Calculated properties

Cu7Pd3 in C2/m, +2.4% strain applied along the [001] axis by r2SCAN meta-GGA → unit-cell parameter a 13.33 angstrom, unit-cell parameter b 3.669 angstrom, lattice parameter c 5.323 angstrom, calculated density 10.02 g/cm^3, average nearest-neighbor distance 2.568 angstrom, min. Cu–1NN distance 2.555 angstrom